Nb₄N₃ (space group I4/mmm, tetragonal), tin impurity atoms dissolved, chemical potentials bounded by the elemental phases or spontaneous vacancy formation, competing compounds not considered
functional: DFT-r2SCAN
remark: this method missed its lab check; this route is in doubt
equilibrium activation energy for diffusion by the Nb vacancy mechanism, relative to its most stable site (Nb-rich limit): 4.67 eV
Q (V_Nb mechanism, equilibrium, N-rich, from the most stable site): 3.04 eV

diniobium nitride (space group P3̄1m, trigonal), bismuth impurity atoms dissolved, chemical potentials bounded by the elemental phases or spontaneous vacancy formation, competing compounds not considered
functional: PBEsol on r2SCAN geometries
remark: the same calculation in r2SCAN missed its lab check; this route is in doubt
equilibrium activation energy for diffusion by the Nb vacancy mechanism, relative to its most stable site (Nb-rich limit): 5.82 eV
Q (V_Nb mechanism, equilibrium, N-rich, from the most stable site): 4.21 eV

niobium disilicide (space group P6₂22, hexagonal), chromium impurity atoms dissolved, chemical potentials bounded by the elemental phases or spontaneous vacancy formation, competing compounds not considered
functional: optB86b-vdW on r2SCAN geometries
remark: the same calculation in r2SCAN missed its lab check; this route is in doubt
equilibrium activation energy for diffusion by the Nb vacancy mechanism, relative to its most stable site (Nb-rich limit): 8.21 eV
Q (V_Nb mechanism, equilibrium, Si-rich, from the most stable site): 6.54 eV

NbN (space group P-6m2), dissolved Zr, rich limits set by the pure elements or spontaneous vacancies, ignoring other compounds
functional: RPBE on r2SCAN geometries
remark: the same calculation in r2SCAN missed its lab check
equilibrium activation energy for diffusion by the Nb vacancy mechanism, relative to its most stable site (Nb-rich limit): 5.66 eV
Q (V_Nb mechanism, equilibrium, N-rich, from the most stable site): 3.75 eV